MACE-MPA-0 (machine-learned potential) run on tetragonal BFN (Ba₂FeNbO₆) [P4/mmm, tetragonal], initial space group Amm2 finished: total-energy difference E − E_P4/mmm = 0.00 meV atom⁻¹
rev-vdW-DF2 run on cubic AgNi [Pm-3m, cubic] (remark: doubtful: it includes the strain energy of another functional's geometry) finished: total-energy difference E − E_P4/mmm = 19.15 meV atom⁻¹
PBE run on rhombohedral NBT (NaBiTi₂O₆) [R3, rhombohedral] finished: total-energy difference E − E_P4/mmm = -48.94 meV atom⁻¹
r2SCAN run on tetragonal TiSnSr₂O₆ [P4/mmm, tetragonal], starting from the P4mm structure finished: total-energy difference E − E_P4/mmm = 0.07 meV atom⁻¹
AM05 run on tetragonal NbZrPb₂O₆ [P4mm, tetragonal] (remark: doubtful: it includes the strain energy of another functional's geometry) finished: total-energy difference E − E_P4/mmm = -11.89 meV atom⁻¹
rigid-ion Morse (force field) run on rhombohedral TiZrCa₂O₆ [R3m, rhombohedral] (remark: doubtful) finished: total-energy difference E − E_P4/mmm = -27.14 meV atom⁻¹
PW91 run on tetragonal Pd₂BaAs₂ [I4/mmm, tetragonal], starting from the C2/m structure (remark: doubtful: it includes the strain energy of another functional's geometry) finished: total-energy difference E − E_P4/mmm = -12.89 meV atom⁻¹
PBE run on tetragonal TiZrBa₂O₆ [P4/mmm, tetragonal], starting from the P4mm structure (remark: doubtful: it includes the strain energy of another functional's geometry) finished: total-energy difference E − E_P4/mmm = 0.08 meV atom⁻¹